At the HSE06@PBE level, InGa2P2As (Imm2) (-1.2% uniaxial strain along [100]) shows a calculated band gap of 1.5 eV.